Calculated properties

crystal  space group  functional  result
Ti5As3  Pnma, No. 62  r2SCAN+rVV10  density 6.08 g cm⁻³; energy above the lowest-energy combination of other phases 23 meV/atom; crystal binding energy relative to isolated atoms 5.23 eV atom⁻¹; density of states at the Fermi level 0.71 per eV per atom
SrGa2Sb2O7  R32, No. 155  r2SCAN+rVV10  density 4.83 g cm⁻³; energy above the lowest-energy combination of other phases 53 meV/atom; crystal binding energy relative to isolated atoms 4.80 eV atom⁻¹